S-on-O substitution near the interface between an amorphous HfO₂ overlayer and a WS₂ monolayer, d = 3.0 Å from interface 1 into a-HfO₂, local coordination 3 × Hf by TASK (remark: one site in one model; a metastable level in HSE06; includes a wider rearrangement of the stack; not converged with the cell's size; the same calculation in HSE06 missed its lab check) → +4/+3 transition energy above the valence-band top of single-layer WS₂ 1.67 eV